DFT results

[PBEsol] tellurium (Te) (Pm-3m, no. 221), (001) slab, 9.5 Å film: DOS within ~0.2 eV of E_F = 0.707 states/eV per atom